The (100) facet of AuV2S4 (Imm2) (7.8 Å film) was studied in r²SCAN+rVV10, where its DOS within ~0.2 eV of EF equals 0.478 states/eV per atom. Within BEEF-vdW, the (100) facet of In2Au3Pd (C2/m) (5.9 Å film) is found to have a DOS within ~0.2 eV of EF of 0.287 states/eV per atom. Within GGA-PBEsol, the (010) surface of FeSb2 (Pnnm) (9.7 Å film) is found to have a DOS within ~0.2 eV of EF of 0.745 states/eV per atom, a spin polarisation of the electronic states near the Fermi level of -5.69 % and a max. atomic spin moment ms of 1.780 Bohr magnetons. Within r²SCAN, the (11-20) surface of RhPd (P3m1) (5.4 Å film) is found to have a DOS within ~0.2 eV of EF of 1.690 states/eV per atom. The (10-10) facet of Bi2GaZr3Hf3 (P-62m) (19.7 Å film) was studied in r²SCAN-L, where its DOS within ~0.2 eV of EF equals 0.765 states/eV per atom. Within AM05, GaCoRuTa (F-43m) is found to have a DOS within ~0.2 eV of EF of 0.732 states/eV per atom, an average electron speed at the Fermi level of 2.469 10⁵ m/s, a spin polarisation of the electronic states near the Fermi level of 19.93 % and a max. atomic spin moment ms of 0.499 Bohr magnetons. The (110) surface of Au6Ag2Ge (Cmmm) (13.8 Å film) was studied in r²SCAN+SOC, where its DOS within ~0.2 eV of EF equals 0.355 states/eV per atom. Within rMS-RPBEl, Nb2HfB4 (Immm) is found to have a DOS within ~0.2 eV of EF of 0.154 states/eV per atom. Within optB88-vdW, a thin film exposing the (100) face of Pd2BaSb2 (about 7 Å thick) is found to have a DOS within ~0.2 eV of EF of 0.708 states/eV per atom. NbTi2Sb (P4/mmm) was studied in DFT-LDA, where its DOS within ~0.2 eV of EF equals 0.819 states/eV per atom and its average electron speed at the Fermi level equals 3.071 10⁵ m/s. The (110) facet of In3PdSc4 (P4/mmm) (7.0 Å film) was studied in r²SCAN+D3(BJ), where its DOS within ~0.2 eV of EF equals 0.834 states/eV per atom. Within rev-vdW-DF2, the (100) facet of Sc5AsSe4 (Immm) (7.6 Å film) is found to have a DOS within ~0.2 eV of EF of 0.649 states/eV per atom. The (100) facet of TaZrSi (P4/nmm) (7.6 Å film) was studied in GGA-PBEsol, where its DOS within ~0.2 eV of EF equals 1.001 states/eV per atom. Within r²SCAN+SOC, the (10-10) facet of PdZrSi (P-62m) (11.4 Å film) is found to have a DOS within ~0.2 eV of EF of 0.568 states/eV per atom. Within GGA-PBEsol, IrTa (P4/mmm) is found to have a DOS within ~0.2 eV of EF of 0.720 states/eV per atom, an average electron speed at the Fermi level of 6.494 10⁵ m/s, a Voigt–Reuss–Hill shear modulus of 121.3 GPa, a polycrystalline Young's modulus (Hill) of 320.5 GPa, an elastic constant C11 of 491.0 GPa and an elastic constant C12 of 167.1 GPa. A thin film exposing the (100) face of ZnPt5Sc2 (about 8 Å thick (on the ordered crystal's own axes), with Pd for the outermost Pt) was studied in HSE, where its DOS within ~0.2 eV of EF equals 0.293 states/eV per atom. Within vdW-DF-cx, the (10-10) facet of Al3RhSc3Si2 (P-62m) (5.7 Å film) is found to have a DOS within ~0.2 eV of EF of 0.530 states/eV per atom. Within DFT-LDA, the (010) facet of In5ZnPd6 (C2/m) (20.5 Å film) is found to have a DOS within ~0.2 eV of EF of 0.377 states/eV per atom. Within GGA-PBEsol, VHfS2Se2 (C2/m) is found to have a DOS within ~0.2 eV of EF of 0.487 states/eV per atom, a spin polarisation of the electronic states near the Fermi level of 83.28 % and a max. atomic spin moment ms of 1.442 Bohr magnetons. An isolated sheet of TaHfS2Se2 (C2/m) (4 layers) was studied in MS0, where its DOS within ~0.2 eV of EF equals 0.382 states/eV per atom. Within HSE, the (110) surface of TaPd (P4/nmm) (9.3 Å film) is found to have a DOS within ~0.2 eV of EF of 0.586 states/eV per atom. Within HSE, the (110) facet of Mn2NbZr (Fm-3m) (8.7 Å film) is found to have a DOS within ~0.2 eV of EF of 0.551 states/eV per atom, a spin polarisation of the electronic states near the Fermi level of -26.67 % and a max. atomic spin moment ms of 3.921 Bohr magnetons. The (10-10) facet of Sc3O (R-3c) (6.4 Å film) was studied in SG4, where its DOS within ~0.2 eV of EF equals 1.188 states/eV per atom. Within GGA-PBEsol, NbTa2 (P-3m1) is found to have a DOS within ~0.2 eV of EF of 1.269 states/eV per atom, an average electron speed at the Fermi level of 3.920 10⁵ m/s, a Voigt–Reuss–Hill shear modulus of 61.54 GPa, a polycrystalline Young's modulus (Hill) of 167.4 GPa, an elastic constant C11 of 278.8 GPa and an elastic constant C12 of 162.5 GPa. Within rMS-RPBEl, the (010) facet of PtNp (Cmcm) (5.1 Å film) is found to have a DOS within ~0.2 eV of EF of 2.806 states/eV per atom, a spin polarisation of the electronic states near the Fermi level of 75.55 % and a max. atomic spin moment ms of 3.802 Bohr magnetons. The (010) facet of Ir2YB2 (Fddd) (9.2 Å film) was studied in HSE, where its DOS within ~0.2 eV of EF equals 0.272 states/eV per atom. Within HSE, a thin film exposing the (110) face of RuTaZr (about 11 Å thick) is found to have a DOS within ~0.2 eV of EF of 0.614 states/eV per atom. The (001) facet of Ni4TiP2 (P42/mnm) (3.5 Å film) was studied in SOGGA, where its DOS within ~0.2 eV of EF equals 1.027 states/eV per atom. Within r²SCAN, the (100) surface of Y3CBi (P4/mbm) (10.3 Å film) is found to have a DOS within ~0.2 eV of EF of 0.757 states/eV per atom. The (101) facet of Fe2NdSi2 (I4/mmm) (7.3 Å film) was studied in GGA-PBEsol, where its DOS within ~0.2 eV of EF equals 1.701 states/eV per atom, its spin polarisation of the electronic states near the Fermi level equals 35.17 % and its max. atomic spin moment ms equals 3.036 Bohr magnetons. The (001) facet of Nb4TiC4 (I4/m) (6.7 Å film) was studied in HSE12s (remark: doubtful), where its DOS within ~0.2 eV of EF equals 0.295 states/eV per atom. The (0001) surface of Au2CuZn4 (R-3m) (13.6 Å film) was studied in r²SCAN, where its DOS within ~0.2 eV of EF equals 0.255 states/eV per atom.